## HfO2 (amorphous, bare surface), MoCl5 adsorbed on a full inhibitor layer of aniline (bound by aniline → C6H6N* + H*; 1.7 per nm²), surface cell area 1.19 nm², p = 10 Pa
transition-state theory on r2SCAN+rVV10 results
remark: not checked against measurements; one patch of a glass that a learned potential made; with estimated vibrations
log10 of the equilibrium site occupancy (fraction of sites) by the intact molecule at 400 °C, neglecting reactions: 0.0

## Mo (110), bare, H2O adsorbed on a full inhibitor layer of aniline (bound by aniline → C6H6N* + ½ H2; 2.6 per nm²), surface cell area 1.54 nm², p = 10 Pa
transition-state theory on rev-vdW-DF2//r2SCAN+rVV10 results
remark: r2SCAN+rVV10 missed its lab check on layers' densities and losses
log10 of the equilibrium site occupancy (fraction of sites) by the intact molecule at 250 °C, neglecting reactions: -7.8